DFT results

r2SCAN molecular dynamics run on single-layer WSe2, one impact of a neutral 25 eV H atom, incident along the normal, aimed at a point 0.1 Å from the highest W atom, on a line that passes 1.84 Å from Se at the top and 1.87 Å from Se at the top, slab at 0 K (remark: not checked against measurements; one trajectory, not a mean) finished: kinetic energy of the reflected H = 24.46 eV, share of its energy that the reflected H keeps = 97.9 %, exit angle of the reflected H (from the normal) = 16 degrees, scattering angle of the reflected H (from its incident direction) = 164 degrees